DFT results

Task: estimate the r2SCAN+SOC result for a neutral Ti vacancy (next to 1 Co, 5 Pt, 5 Si and 4 Ti) in Ti4CoPt3Si4 (Pm) (24-atom cell, from the pure elements) (remark: doubtful: it includes the strain energy of another functional's geometry).
Answer: formation energy 3.30 eV

Task: estimate the DFT (PBEsol) result for a (11-20) film of HfZrBiSb (about 10 Å thick, with Sn for the outermost Bi).
Answer: work function 4.04 eV